Simulation summary

formula & space group & method & volume [Å3/atom] \\
\hline
AlIn3PAsSb2 & Amm2 & r²SCAN & 29.5 \\
Pt2Ni & I4/mmm, no. 139 & GGA-PBEsol & 13.6 \\